monoclinic HfO₂ (P2₁/c, no. 14), Ir_Hf defect, charge -2, spin 1/2, about C1 symmetry, nucleus: Hf with 7 O at 2.04 to 2.30 Å, 3.59 Å from the atom with the most spin by PBEsol on HSE06 geometries (remark: hardly checked against measurements for such a metal; this charge is never the stable one; the isotropic part lacks core polarization) -> A_iso(¹⁷⁷Hf) 20.8 MHz, dipolar ¹⁷⁷Hf hyperfine coupling constant T (A∥ = a_iso + 2T) 1.71 MHz